According to hybrid DFT (HSE06), an added F atom (bonded to 1 C at 1.43 Å; 0.7 Å into the amorphous SiO2 from the interface at the C face (000-1) of 4H-SiC) at a C dangling bond (backed by three Si) with added F (charge 0; at the interface at the C face (000-1) of 4H-SiC) in a stack of model 3 of SiO2 on polar 4H-SiC surfaces (remark: one small model of the interface) has a ground-state F partial charge from intrinsic atomic orbitals of -0.32 e.